Calculated properties

At the r2SCAN level, BaTiO3 [Amm2] (+3% shear strain between [010] and [001]) shows a mean NN distance of 2.061 Å, a shortest Ba–neighbor distance in the first coordination shell of 2.773 Å and a maximum distance from Ba to its first-shell neighbors of 2.976 Å.